Computed values

DFT-r2SCAN predicts that an O atom (bonded to 3 In and 1 Zn; 2.59 Å from the defect) at an O vacancy (charge +2; the missing O was bonded to 1 In and 2 Ga; nearest metals Ga at 1.6 Å, Ga at 2.1 Å, In at 2.3 Å, In at 3.3 Å and Zn at 3.6 Å) in amorphous InGaZnO4 quenched at 270 K/ps (remark: such values missed their lab check; a learned potential made the glass; includes a lasting rearrangement of the glass) has a C_Q (e²qQ/h) of ¹⁷O of -2.62 MHz and a η (EFG) of 0.48.